Computed values

- V3Cr (No. 225): PBEsol density of states within about 0.2 eV of the Fermi level 1.388 states/eV per atom, mean Fermi velocity 4.065 10⁵ m/s
- ThBi (Pm-3m), on the lattice of ThSb: PBEsol density of states within about 0.2 eV of the Fermi level 0.974 states/eV per atom, mean Fermi velocity 4.118 10⁵ m/s
- Ag2CuSn (No. 31), at a pressure of 4 GPa: PBEsol density of states within about 0.2 eV of the Fermi level 0.245 states/eV per atom
- ZrGa3 (No. 139): PBE density of states within about 0.2 eV of the Fermi level 0.290 states/eV per atom, mean Fermi velocity 7.182 10⁵ m/s
- ZrSi (No. 65): PBEsol density of states within about 0.2 eV of the Fermi level 0.470 states/eV per atom, mean Fermi velocity 4.746 10⁵ m/s
- W2CSi (No. 166), keeping the Ta2CSi lattice: revPBE density of states within about 0.2 eV of the Fermi level 0.709 states/eV per atom, mean Fermi velocity 3.837 10⁵ m/s
- WVN2 (No. 51): optB88-vdW density of states within about 0.2 eV of the Fermi level 0.495 states/eV per atom
- Pb2TiTaO6 (P4/mmm), -0.8% uniaxial strain along [110]: PBE density of states within about 0.2 eV of the Fermi level 0.311 states/eV per atom, spin polarisation near the Fermi level 23.94 %, energy relative to the unstrained cell 0.395 meV/atom, uniaxial stress, positive in tension -1.156 GPa
- ordered TiSe0.5S0.5 (No. 44), +1.5% (100) biaxial strain, out-of-plane dimension fixed: r2SCAN+SOC (remark: doubtful) density of states within about 0.2 eV of the Fermi level 0.177 states/eV per atom
- NiCdInZn (No. 99), keeping the PtCdInZn lattice: PBE density of states within about 0.2 eV of the Fermi level 0.347 states/eV per atom, mean Fermi velocity 7.500 10⁵ m/s
- Cd5Sn (No. 155): PBE density of states within about 0.2 eV of the Fermi level 0.419 states/eV per atom
- ZnSiN2 (No. 187): LDA density of states within about 0.2 eV of the Fermi level 0.376 states/eV per atom